DFT results

r2SCAN on HSE06 geometries gives a substitutional Mg impurity at the Ga site paired with a substitutional Fe impurity at the Ga site in α-gallium(III) nitride (charge 0, spin 2, about Cs symmetry, nucleus: Ga with 4 N at 1.94 to 1.96 Å, 3.21 Å from the atom with the most spin, mean of 2 alike) a ⁶⁹Ga quadrupolar coupling constant CQ of 7.74 MHz and a spin density integrated over the atom's Voronoi cell of 0.013 electrons.
DD-PBE0 on HSE06 geometries gives the Li interstitial paired with a substitutional Be impurity at the Ga site in beta-gallia (C2/m, monoclinic) (charge +1, spin 1/2, on the Ga site with 4 O at a mean 1.84 Å, about Cs symmetry, nucleus: Ga with 5 O at 1.82 to 1.99 Å and 1 Li at 2.36 Å, 2.35 Å from the atom with the most spin) a ⁶⁹Ga quadrupolar coupling constant CQ of 5.87 MHz and a spin density integrated over the atom's Voronoi cell of -0.001 electrons.